First-principles data

Calculations on orthorhombic SiS2 (uniaxial [100] strain of +2.4%) with PBE+D3(BJ) yield a bulk modulus B_0 of 17 GPa.
Calculations on antifluorite Li2Se [Fm-3m] with PBEsol yield a lattice constant a of 5.946 Å, a density ρ of 2.933 g/cm³, an average nearest-neighbour interatomic distance of 2.575 Å and an average distance from Se to its 8 nearest neighbors of 2.575 Å. When it is measured, a = 6.01 Å (cF12) and the density is 2.91 g/cm³.
With PBEsol, we obtain for YAlN2 [P3m1] (+2% biaxial strain in the (0001) plane) a bulk modulus B_0 of 130 GPa.
Calculations on trigonal lanthanum aluminum germanide LaAl2Ge2 [P-3m1, no. 164] (uniaxial [0001] strain of -2%) with r2SCAN yield an out-of-plane (c-axis) ρλ product of 83.35 10⁻¹⁶ Ω m², an elastic strain energy of 2.534 meV per atom and a σ (uniaxial, tension positive) of -1.981 GPa.